{"formula": "Ga4SnS4", "sg": "Pa-3", "case": "(111) surface", "xc": "r2SCAN meta-GGA", "specific surface energy [J m⁻²]": 0.58}
{"formula": "TiIr", "sg": "P4/mmm", "case": "(101) surface", "xc": "r2SCAN meta-GGA", "specific surface energy [J m⁻²]": 1.85}
{"formula": "Mg2Ni3Si (magnesium nickel silicide)", "sg": "#166", "case": "(02-21) surface, ISPIN = 1", "xc": "r2SCAN meta-GGA", "specific surface energy [J m⁻²]": 1.93}
{"formula": "YCu2Ge2 (yttrium copper germanide)", "sg": "#139", "case": "(112) surface", "xc": "r2SCAN meta-GGA", "specific surface energy [J m⁻²]": 1.28}
{"formula": "Cr-Ni compound Cr3Ni7", "sg": "#12", "case": "(10-1) surface", "xc": "r2SCAN meta-GGA", "specific surface energy [J m⁻²]": 2.57}
{"formula": "AgCdBr3 (silver cadmium bromide)", "sg": "#4", "case": "(001) surface", "xc": "r2SCAN+D4", "remark": "perhaps lowered by a distortion", "specific surface energy [J m⁻²]": 0.24}
{"formula": "NaCaRh4Ge4 (sodium calcium rhodium germanide)", "sg": "#123", "case": "(001) surface", "xc": "r2SCAN meta-GGA", "specific surface energy [J m⁻²]": 0.57}
{"formula": "GdInBr6 (gadolinium indium bromide)", "sg": "#5", "case": "(001) surface", "xc": "r2SCAN+rVV10", "specific surface energy [J m⁻²]": 0.09}
{"formula": "Ag2 Ba1 Ge1 S4", "sg": "#121", "case": "(001) surface", "xc": "r2SCAN meta-GGA", "remark": "may be polar", "specific surface energy [J m⁻²]": 0.73}
{"formula": "Pd-Ag compound Pd7Ag6", "sg": "#166", "case": "(01-12) surface", "xc": "r2SCAN meta-GGA", "specific surface energy [J m⁻²]": 1.20}
{"formula": "Er3Cu3Sb4 (erbium copper antimonide)", "sg": "#220", "case": "(310) surface", "xc": "r2SCAN meta-GGA", "specific surface energy [J m⁻²]": 1.09}
{"formula": "BaScCl5", "sg": "C2/c", "case": "(11-1) surface", "xc": "r2SCAN meta-GGA", "remark": "perhaps lowered by a distortion", "specific surface energy [J m⁻²]": 0.09}
{"formula": "NaGaP (sodium gallium phosphide)", "sg": "#12", "case": "(001) surface", "xc": "r2SCAN+rVV10", "specific surface energy [J m⁻²]": 0.33}
{"formula": "Ca-Ni-Al compound Ca3Ni2Al9", "sg": "#71", "case": "(123) surface, ISPIN = 1", "xc": "r2SCAN+rVV10", "remark": "perhaps lowered by a distortion", "specific surface energy [J m⁻²]": 1.18}
{"formula": "Ag1 B1 Hg2 Se4", "sg": "#121", "case": "(001) surface", "xc": "r2SCAN+rVV10", "remark": "may be polar", "specific surface energy [J m⁻²]": 1.22}
{"formula": "theta-aluminum(III) oxide", "case": "(100) surface", "xc": "DFT (PBEsol)", "specific surface energy [J m⁻²]": 0.76, "observed": "Al2O3 (phase not stated): mean surface energy 0.905 J/m² (face)"}
{"formula": "Nb-Ru compound Nb5Ru", "sg": "#65", "case": "(110) surface", "xc": "r2SCAN meta-GGA", "specific surface energy [J m⁻²]": 2.65}
{"formula": "NaSr2O (sodium strontium oxide)", "sg": "#67", "case": "(001) surface", "xc": "r2SCAN meta-GGA", "specific surface energy [J m⁻²]": 0.30}
{"formula": "Tl2SnSb (thallium tin antimonide)", "sg": "#99", "case": "(001) surface, alternative slab cut", "xc": "r2SCAN meta-GGA", "specific surface energy [J m⁻²]": 0.25}
{"formula": "Sr2NbO4 (strontium niobium oxide)", "sg": "#139", "case": "(101) surface", "xc": "r2SCAN meta-GGA", "specific surface energy [J m⁻²]": 0.87}
{"formula": "Ga1 La7 O48 Sb8 Ti8", "sg": "#149", "case": "(10-11) surface", "xc": "DFT (PBEsol)", "specific surface energy [J m⁻²]": 0.82}
{"formula": "γ-manganese tetraphosphide", "case": "(010) surface, ISPIN = 1", "xc": "r2SCAN meta-GGA", "specific surface energy [J m⁻²]": 1.55}
{"formula": "MnZrI6", "sg": "P-31c", "case": "(0001) surface", "xc": "r2SCAN+rVV10", "specific surface energy [J m⁻²]": 0.11}
{"formula": "Ta-Mn-Fe compound Ta3MnFe8", "sg": "#156", "case": "(11-20) surface", "xc": "r2SCAN meta-GGA", "specific surface energy [J m⁻²]": 2.79}
{"formula": "Zr-Cu-Ag compound ZrCu4Ag", "sg": "#216", "case": "(111) surface", "xc": "r2SCAN meta-GGA", "specific surface energy [J m⁻²]": 1.76}
{"formula": "ordered Ga0.75Al0.25P", "sg": "#121", "case": "(102) surface", "xc": "r2SCAN meta-GGA", "specific surface energy [J m⁻²]": 0.95}
{"formula": "Cd1 Cu2 Ge1 S2 Te2", "sg": "#5", "case": "(100) surface", "xc": "r2SCAN+rVV10", "remark": "may be polar", "specific surface energy [J m⁻²]": 0.91}
{"formula": "TiV4W", "sg": "C2/m", "case": "(011) surface", "xc": "r2SCAN meta-GGA", "specific surface energy [J m⁻²]": 2.66}
{"formula": "Cu3 Ge1 Se4", "sg": "#121", "case": "(101) surface", "xc": "r2SCAN meta-GGA", "specific surface energy [J m⁻²]": 0.49}
{"formula": "gamma-iron disilicide", "case": "(331) surface", "xc": "r2SCAN meta-GGA", "remark": "perhaps lowered by a distortion", "specific surface energy [J m⁻²]": 1.61}
{"formula": "SrLaNi8B2 (strontium lanthanum nickel boride)", "sg": "#191", "case": "(11-23) surface, ISPIN = 1", "xc": "r2SCAN meta-GGA", "specific surface energy [J m⁻²]": 1.73}
{"formula": "Y-Ni compound Y3Ni", "sg": "#62", "case": "(010) surface", "xc": "r2SCAN meta-GGA", "specific surface energy [J m⁻²]": 1.07}